r²SCAN predicts that orthorhombic NPtTa3 in Cmcm, no. 63 has a mean Bader charge (Ta) of 1.29 e, a mean Bader charge (Pt) of -1.96 e and a mean Bader charge (N) of -1.91 e.

r2SCAN+rVV10 predicts that Sr2ScGaSe5 in Cmc21 has a mean Bader charge (Sr) of 1.52 e, a mean Bader charge (Sc) of 1.81 e, a mean Bader charge (Ga) of 1.05 e and a mean Bader charge (Se) of -1.18 e.

r²SCAN predicts that monoclinic As4Cr in C2/c, no. 15 has a mean Bader charge (Cr) of 0.95 e and a mean Bader charge (As) of -0.24 e.

r2SCAN+rVV10 gives monoclinic AgBr4Sb in C2/c, no. 15 a mean Bader charge (Ag) of 0.53 e, a mean Bader charge (Sb) of 1.40 e and a mean Bader charge (Br) of -0.48 e.

r²SCAN predicts that tetragonal Si2V2W in P4/mbm, no. 127 has a mean Bader charge (V) of 0.93 e, a mean Bader charge (W) of -0.10 e and a mean Bader charge (Si) of -0.88 e.

r2SCAN+rVV10 gives monoclinic C14H6CaCuN2O8 in P21/c, no. 14 a mean Bader charge (Ca) of 1.68 e, a mean Bader charge (Cu) of 1.17 e, a mean Bader charge (C) of 0.66 e, a mean Bader charge (O) of -1.27 e, a mean Bader charge (N) of -1.33 e and a mean Bader charge (H) of 0.12 e.

r²SCAN gives tetragonal HgNa2O2 in I4/mmm, no. 139 a mean Bader charge (Na) of 0.87 e, a mean Bader charge (Hg) of 0.67 e and a mean Bader charge (O) of -1.20 e.

r²SCAN gives tetragonal Hf2Pt9Zn in P4/mmm, no. 123 a mean Bader charge (Hf) of 2.00 e, a mean Bader charge (Pt) of -0.53 e and a mean Bader charge (Zn) of 0.76 e.

r²SCAN gives hexagonal Ga2MgNi3 in P63/mmc, no. 194 a mean Bader charge (Mg) of 1.61 e, a mean Bader charge (Ni) of -0.60 e and a mean Bader charge (Ga) of 0.10 e.

r2SCAN+rVV10 gives luneburgite Mg3[BPO4(OH)3]2·6H2O a mean Bader charge (Mg) of 1.78 e, a mean Bader charge (H) of 0.63 e, a mean Bader charge (B) of 2.45 e, a mean Bader charge (P) of 3.88 e and a mean Bader charge (O) of -1.47 e.

r2SCAN+rVV10 gives orthorhombic InLa2Se in Cmcm, no. 63 a mean Bader charge (La) of 1.41 e, a mean Bader charge (In) of -1.30 e and a mean Bader charge (Se) of -1.53 e.

r²SCAN predicts that triclinic F6Fr2GdK in P-1, no. 2 has a mean Bader charge (Fr) of 0.93 e, a mean Bader charge (K) of 0.89 e, a mean Bader charge (Gd) of 2.29 e and a mean Bader charge (F) of -0.84 e.